Simulation summary

PtZrF6 (R-3, #148) by DFT (LDA) -> mean density of states in a window of roughly ±0.2 eV centred on EF 0.885 states/eV per atom
RbBrF (I4/mmm, #139) by AM05 -> softest optical mode frequency at q = 0 (negative if unstable) 44.51 1/cm